Q: What does r²SCAN give for a (110)-oriented Al4Si surface in I4/m, no. 87 (13.2 Å thick film)?
A: The mean distance to the nearest neighbour is 2.718 Å, the distance between the film's outermost nuclei is 12.07 Å and the shortest distance between two atoms is 2.664 Å.

Q: What does r²SCAN give for a (010)-oriented MnP-type nickel germanide surface (3.4 Å thick film)?
A: The mean distance to the nearest neighbour is 2.346 Å, the distance between the film's outermost nuclei is 2.548 Å and the shortest distance between two atoms is 2.346 Å.

Task: estimate the GGA-PBEsol result for a (001) film of In2HfO5 (about 11 Å thick (on the ordered crystal's own axes), with V for the outermost In).
Answer: mean distance to the nearest neighbour 1.971 Å, height between the outermost atoms 8.226 Å and distance from a replaced site to the nearest atom of the rest of the film 1.730 Å

Q: What does GGA-PBEsol give for the (010) surface of MnFe2Ni3 in Amm2 (3.4 Å film)?
A: The mean distance to the nearest neighbour is 2.384 Å, the distance between the film's outermost nuclei is 2.675 Å and the shortest distance between two atoms is 2.342 Å.

Q: What does r²SCAN give for the (10-10) surface of InNiF6 in R-3 (5.8 Å film)?
A: The mean distance to the nearest neighbour is 1.869 Å, the distance between the film's outermost nuclei is 6.367 Å and the shortest distance between two atoms is 1.708 Å.

Q: What does GGA-PBEsol give for a (110)-oriented GaNiPtRh surface in F-43m, no. 216 (6.3 Å thick film)?
A: The mean distance to the nearest neighbour is 2.526 Å, the distance between the film's outermost nuclei is 4.367 Å and the shortest distance between two atoms is 2.470 Å.

Task: estimate the r²SCAN result for the (010) surface of TiTa2Se4 in C2/m (8.5 Å film).
Answer: mean distance to the nearest neighbour 2.530 Å, distance between the film's outermost nuclei 7.750 Å and shortest distance between two atoms 2.465 Å

Q: What does HSE give for a (100)-oriented Tl2MgSiSe4 surface in I-42m, no. 121 (11.9 Å thick film)?
A: The mean distance to the nearest neighbour is 2.566 Å, the distance between the film's outermost nuclei is 10.58 Å and the shortest distance between two atoms is 2.267 Å.

Task: estimate the r²SCAN result for the (101) surface of Ta4NiP in P4/mcc (7.6 Å film).
Answer: mean distance to the nearest neighbour 2.512 Å, distance between the film's outermost nuclei 6.353 Å and shortest distance between two atoms 2.396 Å

Q: What does HSE give for the (100) surface of Cd2ZnTe3 in C2 (13.5 Å film)?
A: The mean distance to the nearest neighbour is 2.698 Å, the distance between the film's outermost nuclei is 11.86 Å and the shortest distance between two atoms is 2.609 Å.

Task: estimate the r²SCAN result for a (110)-oriented Ag4Zr surface in I4/m, no. 87 (18.5 Å thick film).
Answer: mean distance to the nearest neighbour 2.897 Å, distance between the film's outermost nuclei 17.68 Å and shortest distance between two atoms 2.872 Å

Task: estimate the HSE06+D3 result for a sheet of InGa2Te3 in C2/m (1 layer).
Answer: mean distance to the nearest neighbour 2.617 Å, height between the outermost atoms 5.749 Å, lattice constant a 4.150 Å and lattice constant b 23.96 Å

Task: estimate the HSE result for a (110)-oriented PdBaO3 surface in C2/m, no. 12 (9.7 Å thick film).
Answer: mean distance to the nearest neighbour 2.130 Å, distance between the film's outermost nuclei 7.965 Å and shortest distance between two atoms 1.984 Å

Q: What does r2SCAN+D3(BJ) give for a 2D sheet of Nb3TeI7 in P3m1, no. 156 (layer number N = 1)?
A: The mean distance to the nearest neighbour is 2.815 Å, the height between the outermost atoms is 3.939 Å and the lattice constant a is 7.675 Å.

Task: estimate the r²SCAN result for a (11-20)-oriented Sn3Ge4C surface in P3m1, no. 156 (10.1 Å thick film).
Answer: mean distance to the nearest neighbour 2.359 Å, distance between the film's outermost nuclei 9.480 Å and shortest distance between two atoms 1.838 Å

Q: What does r²SCAN give for a (10-10)-oriented SnZn3Ca4 surface in R-3m, no. 166 (6.0 Å thick film)?
A: The mean distance to the nearest neighbour is 2.922 Å, the distance between the film's outermost nuclei is 4.744 Å and the shortest distance between two atoms is 2.565 Å.